orthorhombic Sn2Sc (Cmcm) by HSE06 → lowest zone-center optical phonon frequency (negative if imaginary) 59.03 cm^-1
Au4H4SeS3 (Cm) by rVV10 → lowest zone-center optical phonon frequency (negative if imaginary) 35.32 cm^-1
Hg2MgZn3S6 (Cm), +4.5% shear strain between [001] and [010] by r2SCAN → lowest zone-center optical phonon frequency (negative if imaginary) 19.38 cm^-1
cubic CuLiS (F-43m) by PET-OMat-S (machine-learned potential) → lowest zone-center optical phonon frequency (negative if imaginary) 142.8 cm^-1
SrPbFeBiO6 (F-43m), on the lattice of SrPbFeNbO6 by PET-OMat-S (machine-learned potential) → lowest zone-center optical phonon frequency (negative if imaginary) -189.7 cm^-1
triclinic Zn6S2TeSe3 (P1), +0.75% uniaxial strain along [001] by PBEsol → lowest zone-center optical phonon frequency (negative if imaginary) 54.12 cm^-1
ScAgGa (P-6m2), +1.5% uniaxial strain along [1-100], other dimensions held by LDA → lowest zone-center optical phonon frequency (negative if imaginary) 92.52 cm^-1
orthorhombic Al4NP3 (Amm2) by GFN1-xTB (tight binding) → lowest zone-center optical phonon frequency (negative if imaginary) 86.94 cm^-1
K2Ca2BiAs (P4mm), +1.5% biaxial strain in the (001) plane by r2SCAN → lowest zone-center optical phonon frequency (negative if imaginary) 40.49 cm^-1, mean high-frequency relative permittivity 5.775, direction-averaged n(0) 2.403
L12 Pd3Fe (Pm-3m), at 10 GPa by MEAM (force field) → lowest zone-center optical phonon frequency (negative if imaginary) 138.9 cm^-1
rhombohedral YSbO3 (R3m) by PET-OMat-S (machine-learned potential) → lowest zone-center optical phonon frequency (negative if imaginary) 141.3 cm^-1, mean phonon thermal conductivity κph at a temperature of 300 K 6.205 W m-1 K-1, lattice thermal conductivity κ⊥ (normal to c) at room temperature 7.031 W m-1 K-1, lattice thermal conductivity κL along c at room temperature 4.551 W m-1 K-1, lattice thermal conductivity (κxx + κyy + κzz)/3 at room temperature with one isotope per element 6.221 W m-1 K-1
orthorhombic Be3HgS2Se2 (Pmm2), -1.6% biaxial strain in the (001) plane by PBEsol → lowest zone-center optical phonon frequency (negative if imaginary) 28.23 cm^-1, mean high-frequency relative permittivity 7.131, direction-averaged n(0) 2.670